VO (Pbcm) (element: V) was studied in PBEsol+U+V, where its average linear-response Hubbard U equals 5.94 eV, its mean linear-response V (metal–ligand) equals 0.71 eV and its d-state share of the valence band edge calculated with PBEsol+U+V equals 77 %.